First-principles data

NiCaN [#123], ε_[001] = +0.8%, uniaxial | PBEsol | calculated band gap: 0.00 eV
BiInAgNi3 [#187] | HSE06 | calculated band gap: 0.00 eV
CaLi4Sb2 [R-3m] | WC | calculated band gap: 0.61 eV
AlCaF5 [#71] | r²SCAN | calculated band gap: 7.98 eV
Ga4Rh2Mn [#123] | HSE06 | calculated band gap: 0.00 eV
TiCo2Ag2Se6 [#162] | r²SCAN | calculated band gap: 0.25 eV
PuAs [Fm-3m] | r²SCAN | calculated band gap: 0.00 eV
C4Cl6Ge2O4Ru [#14], under 3 GPa pressure | HSEsol | calculated band gap: 4.26 eV